Calculated properties

1T-PdSe₂ (#164) by PET-MAD-S 1.6 (machine-learned potential) (remark: doubtful: it includes the strain energy of another functional's geometry) → energy relative to the pyrite structure -20.76 meV/atom